GGA-PBEsol run on orthorhombic Nb3V [#51], (100) surface plane, slab thickness = 8.0 Å finished: average DOS within approximately ±0.2 eV of the Fermi level = 1.124 states/eV per atom
GGA-PBE run on Sn4As3 [R-3m], (10-11) surface, 7.0 Å film finished: average DOS within approximately ±0.2 eV of the Fermi level = 0.299 states/eV per atom
LDA run on rhombohedral Sb [R-3m], (11-20) surface, 13.1 Å film (remark: doubtful) finished: average DOS within approximately ±0.2 eV of the Fermi level = 0.240 states/eV per atom
GGA-PBE run on tetragonal WGeSi [#107], (110) surface plane, slab thickness = 4.6 Å finished: average DOS within approximately ±0.2 eV of the Fermi level = 0.919 states/eV per atom